First-principles data

1. freestanding (-111)-oriented monoclinic ZrO2 (P21/c) thin film with a thickness of 6 cation layers, with 2 H2O taken up on each face, doped with 1 Al for Zr and 1 interstitial H per 44 Å² cell, dopants in the outermost cation layer: PBEsol on r²SCAN+rVV10 geometries (remark: the same calculation in r2SCAN+rVV10 missed its lab check) segregation energy from the film's middle (negative if favorable) -0.910 eV per Al